Calculations on HfPdCoSi2 (space group No. 119) with HSE06 yield a lowest optical phonon frequency at Γ (imaginary shown as negative) of 117.1 cm-1. With PET-MAD-S 1.6 (machine-learned potential), we obtain for Ag4SnSb (space group No. 123) (+1% (110) biaxial strain) a lowest optical phonon frequency at Γ (imaginary shown as negative) of 39.31 cm-1. Calculations on AgTaCl6 (space group R-3) (at 0.5 GPa) with rev-vdW-DF2 yield a lowest optical phonon frequency at Γ (imaginary shown as negative) of 46.14 cm-1. With r2SCAN, we obtain for Ta5Sn (space group No. 65) a lowest optical phonon frequency at Γ (imaginary shown as negative) of 68.67 cm-1.